With a search for hops corrected in HSE06 (with a learned potential, which alone relaxed some or all structures), we obtain for MgAl2SnN4 (space group P-421c) (ion: Cu, by: interstitial, directions: 1) a lowest barrier to long-range interstitial Cu migration with the HSE06 hybrid functional of 2.30 eV.

Calculations on the (01-12) facet of rhombohedral ZnHfO3 (space group No. 161) with DFT-r2SCAN (remark: may be polar) yield a γ_surf of 1.58 J/m^2.

With DFT-r2SCAN, we obtain for hexagonal In8W7Se14S8 (space group No. 174) a bulk modulus B of 25 GPa.

Calculations on hexagonal Cu3Ta7O19 (space group No. 176) with DFT-r2SCAN yield a cell volume per atom of 11.7 Å3/atom.

With DFT-r2SCAN, we obtain for the (001) surface of Sc3Rh2Au2 (space group I4/mmm) (slab: large) an E_ads(H) from r2SCAN of -0.05 eV.

With r2SCAN+rVV10, we obtain for In9Sn7PTe15 (space group R-3m) a net magnetic moment μ of 0.00 μB/atom.

Calculations on orthorhombic NaHgZn2InTe5 (space group No. 19) with r2SCAN+rVV10 yield an E_compound − E_competing phases of 31 meV atom⁻¹.

Calculations on the (130) facet of monoclinic V3O (space group No. 11) with DFT-r2SCAN yield a vacuum work function of 4.21 eV.

With r2SCAN with independent particles and HSE06's gap, where absorption reaches 1 per μm, we obtain for rhombohedral SrBON (space group No. 161) (gap: HSE06, wavelength: 589, thickness: 500) (remark: 0.65 eV above the gap) a photon energy at which the absorption coefficient reaches 1 μm⁻¹ of 5.38 eV.

With DFT-r2SCAN, we obtain for the (211) facet of cubic ordered V3Ge0.5Si0.5 (space group No. 200) a γ_surf of 2.37 J/m^2.

With r2SCAN+rVV10, we obtain for neutral Vac_Te in trigonal Ca4Cd2As2Te3 (space group No. 164) a vacancy-induced Δμ_tot of 0.00 μB.

Calculations on rhombohedral TlCuZn6Be6S14 (space group No. 146) with r2SCANh yield a net magnetic moment μ of 0.00 μB/atom.

With DFT-r2SCAN, we obtain for the (100) facet of cubic LiTb4Ni (space group No. 216) (treated as non-magnetic) a γ_surf of 1.04 J/m^2.

Calculations on the (001) facet of tetragonal LiPd2ScTe2 (space group No. 122) with r2SCAN+rVV10 yield a γ_surf of 0.94 J/m^2.

Calculations on tetragonal V2B (space group No. 140) with DFT-r2SCAN yield a ρ_calc of 6.00 g cm⁻³, an E_compound − E_competing phases of 55 meV atom⁻¹, a cohesive energy (E_coh) of 5.79 eV/atom and a density of states at the Fermi energy of 0.58 per eV per atom.

With DFT-r2SCAN, we obtain for CaIrO3 (space group R-3) (no spin) a ρ_calc of 7.40 g cm⁻³, a cohesive energy (E_coh) of 5.32 eV/atom and a density of states at the Fermi energy of 0.792 per eV per atom.